DFT-PBEsol predicts that Nb5Mo3 in Pmm2 has a lowest optical phonon at the zone centre (negative if imaginary) of 129.0 cm⁻¹, an electron-phonon coupling constant λ of 0.369 and an electrons' mean free path at 300 K of 10.54 nm. PET-OMat-S (machine-learned potential) gives Pb₂MgS₃ in Immm a lowest optical phonon at the zone centre (negative if imaginary) of -100.2 cm⁻¹. DFT-HSE06 predicts that HfTiZnIn in P4mm has a lowest optical phonon at the zone centre (negative if imaginary) of 96.70 cm⁻¹. DFT (LDA) gives CuAgLaCa in F-43m a lowest optical phonon at the zone centre (negative if imaginary) of 63.12 cm⁻¹.